Calculated properties

According to r2SCAN+rVV10, a C atom (bonded to O and 2 C, and to O of the surface) of intact adsorbed hexafluoroacetylacetone (enol) on clean anatase TiO2(101) surface (adsorbed at a surface density of 0.86 × 10¹⁴ per cm²) (remark: at best metastable, as a reacted form is lower) has a d(C–O) of 1.39 Å, a d_min(C–C) of 1.50 Å, a largest bond length d(C–C) of 1.54 Å, a d(C–O_surf) of 1.42 Å and a height above the topmost non-hydrogen atom of the adsorbate-free surface of 1.6 Å.

According to r2SCAN+rVV10, a C atom (bonded to O and Co, and to N of the surface; one of 2 alike) of intact adsorbed CoCp(CO)2 on bare β-Si3N4 (0001) surface (adsorbed at a surface density of 0.67 × 10¹⁴ per cm²) (remark: the surface is metastable, as it has a lower form) has a d(C–O) of 1.37 Å, a d(C–Co) of 1.83 Å, a d(C–N_surf) of 1.35 Å and a height above the topmost non-hydrogen atom of the adsorbate-free surface of 0.7 Å.

At the HSE06 at r2SCAN's lattice level, a complex of C incorporated on the O sublattice and Al incorporated on the Hf sublattice in ordered Hf0.5Zr0.5O2 [#7] (C1-symmetry defect of charge 0 at a 3-fold coordinated oxygen site, polar orthorhombic structure with alternating (001) layers of hafnium and zirconium) shows a C-O bond distance at the defect site of 1.467 Å and a mean separation of the defect's aluminum atom from 2 neighbouring oxygen atoms of 1.791 Å.